First-principles data

1. (001)-oriented SrNbO₃/P4mm-KNbO₃/SrNbO₃ heterostructure with SrO-terminated electrodes under short-circuit boundary conditions, 17 cation planes thick, ending in NbO2, cubic perovskite SrNbO3 strained to fit the film, abrupt single-domain model, at the interface that the polarization points away from: r2SCAN+rVV10 (remark: not checked against measurements) number of contacts per unit area between film Nb and electrode Sr atoms 25.4 per nm², smallest interatomic separation between film-side Nb and electrode-side Sr 3.45 Å, avg. contact length, film Nb to electrode Sr 3.45 Å, number of contacts per unit area between film K and electrode Sr atoms 6.3 per nm², smallest interatomic separation between film-side K and electrode-side Sr 4.06 Å, avg. contact length, film K to electrode Sr 4.06 Å